DFT results

Li solute in NiSi$_2$ (space group Fm$\bar{3}$m, cubic) (rich limits set by the pure elements or spontaneous vacancies, ignoring other compounds) was studied in DFT (r2SCAN) (remark: this method missed its lab check; may not be converged with the cell's size; this route is in doubt), where its equilibrium activation energy of diffusion by Si vacancies, from its most stable site (Ni-rich) equals 1.68 eV and its equilibrium activation energy of diffusion by Si vacancies, from its most stable site (Si-rich) equals 1.85 eV.

Within PBEsol on r2SCAN geometries, dissolved Zn in ZrSi2 (space group Cmcm) (rich limits set by the pure elements or spontaneous vacancies, ignoring other compounds) (remark: the same calculation in r2SCAN missed its lab check) is found to have an equilibrium activation energy of diffusion by Si vacancies, from its most stable site (Zr-rich) of 1.48 eV and an equilibrium activation energy of diffusion by Si vacancies, from its most stable site (Si-rich) of 2.62 eV.